DFT results

## VZn₂ (11-20) surface (space group P6/mmm)
r²SCAN+D4 results
work function φ: 4.63 eV

## S (space group P3₂21)
rev-vdW-DF2 results
ΔHf: 0.02 eV atom⁻¹
experiment: S (monoclinic, P21/c): formation enthalpy = 0.3 kJ/mol (relative to orthorhombic S)

## Ag₂SbXeF₁₁ (space group C2/c)
r²SCAN+rVV10 results
crystal density: 4.89 g/cm^3
ΔE vs. competing phases: -1 meV per atom
cohesion energy: 2.94 eV atom⁻¹

## Mn₄GeSe₂ (space group P-3m1)
DFT (r2SCAN) results
largest atom-resolved magnetic moment: 4.20 Bohr magnetons
saturation magnetic polarisation Js: 0.00 T
energy gain of the FM state over the most stable alternative spin configuration: -303 meV per magnetic atom

## Zn2MoSiN4 (space group Pc)
DFT (r2SCAN) results
V/N: 10.4 Å3/atom

## Sc₇Si₃ (space group I4/mcm)
DFT (r2SCAN) results
ΔHf: -0.59 eV atom⁻¹

## TiTa₃WB₅O₂₀ (space group I4₁md)
hybrid DFT (HSE06) results
computed electronic band gap: 3.76 eV

## KBa₂SrCrTiRu₂O₁₂ (space group Cmme)
r²SCAN+U results
bulk modulus K: 175 GPa

## Rb₃CdO₂(NO₃) (space group C2/c)
DFT (r2SCAN) results
ΔHf: -1.10 eV atom⁻¹

## CaIn₂O₂ (space group Cm)
DFT (r2SCAN) results
ΔHf: -1.80 eV atom⁻¹

## Fe₃AlC (space group R-3m), j: 0.41, double counting: fixed, bands: r2scan, kelvin: 600
r²SCAN+DMFT at 600 K with J = 0.41 eV and a fixed double counting results
smaller of the magnetic-ion shares of the valence and conduction band edge states in DMFT, taken as 0 when no gap exists or a wide band sets it: 0.00 %

## FeTcO3 (space group Cc)
r²SCAN+U results
net spin moment: 0.00 μB per atom